MgSc2S4 [I41/amd], In substituting for Sc, 1 in 8 | DFT-PBEsol | unit-cell edge length a 7.506 Å | lattice constant c 10.60 Å | avg. dopant–NN distance (6 neighbors) 2.614 Å | ΔV/V (per-atom volumes) 0.752 %
AgCuAl2 [Imm2] | DFT-PBE | unit-cell edge length a 2.897 Å | b lattice parameter 8.513 Å | lattice constant c 4.973 Å | ρ_calc 6.103 g/cm^3 | mean NN distance 2.656 Å | separation of the closest pair of atoms 2.645 Å